{"formula": "Ge3Si3C2", "sg": "#25", "case": "(001) in-plane biaxial strain of +3.6%", "xc": "DFT (PBEsol)", "N(E) within ~0.4 eV of EF [states/eV per atom]": 0.123, "average in-plane stress (tensile positive) [GPa]": 5.907}
{"formula": "InGaAl4P6 (indium gallium aluminum phosphide)", "sg": "#21", "case": "uniaxial strain ε = +1.5% along [010]", "xc": "GFN1-xTB (tight binding)", "strain energy [meV per atom]": 0.964, "axial stress under uniaxial loading (tensile positive) [GPa]": 0.939}